First-principles data

| Formula | Space group | Case | Functional | Remark | Result |
|---|---|---|---|---|---|
| 2H-lanthanum dibromide | - | absolute temperature 600 K | r2SCAN+rVV10 | - | 100 × F$_{cubic}$/F$_{harmonic}$ at classical thermal displacements 30; percentage contribution of four-phonon processes to the scattering of heat-carrying phonons 22; wave-like tunneling share of κ$_{L}$ in percent 2 |
| monoclinic CaIn$_{2}$F$_{8}$ | C2/m | hole carriers | HSE06+SOC | The holes are so heavy that they may hop rather than move in bands, which the calculation assumes | Seebeck coefficient α for a doping density of 1e+18/cm³ at 900 K 918 μV K⁻¹; Seebeck coefficient α for a doping density of 1e+19/cm³ at 900 K 720 μV K⁻¹; Seebeck coefficient α for a doping density of 1e+20/cm³ at 900 K 522 μV K⁻¹; Seebeck coefficient α for a doping density of 1e+21/cm³ at 900 K 323 μV K⁻¹ |
| triclinic Lu$_{3}$TaO$_{7}$ | P-1 | - | DFT-r2SCAN | - | static relative permittivity 29 |
| elpasolite-type Rb$_{2}$NaAlF$_{6}$ | - | - | DFT-r2SCAN | - | slope of ω(P) for the highest-energy phonon 8.1 cm-1/GPa; Grüneisen parameter of the highest-frequency mode 0.72; minimum mode Grüneisen parameter for frequencies at or above 50 cm-1 0.51; bulk modulus of elasticity 50 GPa |